Computed values

[DFT (PBEsol)] polar orthorhombic (Pca21) ZrO2 with Y on 6.25% of the cation sites and compensating vacancies on 1.56% of the O sites, (111) film at +1% biaxial strain, one quasi-random Zr30Y2O63 cell, single domain, axis 1 the long one and 3 along the polarization as counted from fluorite (remark: not checked against measurements): elastic tensor component C44 = 73 GPa, elastic tensor component C55 = 63 GPa, elastic tensor component C66 = 98 GPa
[DFT-LDA] polar orthorhombic ZrO2 (space group 29) with cation-site Al at 6.25% and compensating O vacancies on 1.56% of the O sublattice, (001) film, +2% biaxial strain, Zr30Al2O63 SQS cell, single domain, axis 1 = long axis, axis 3 ∥ P (fluorite reference) (remark: not checked against measurements): elastic tensor component C44 = 65 GPa, elastic tensor component C55 = 43 GPa, elastic tensor component C66 = 79 GPa